Calculated properties

PBEsol at r²SCAN's lattice run on α-quartz SiO2, C_Si–F_O pair, charge 0, C1 symmetry, local vibrational mode: the highest of 4, mainly a stretch of O-C (remark: its lab check passed, but had no case like this) finished: ω_harm = 1295 cm⁻¹
HSE06 at r²SCAN's lattice run on diamond cubic Si (space group Fd-3m), S_Si–Cl_i pair, charge +1, Cs symmetry, local vibrational mode: the only one, mainly a stretch of Si-Cl finished: vibrational wavenumber in the harmonic approximation using a cell with 64 sites and a single k point = 565 cm⁻¹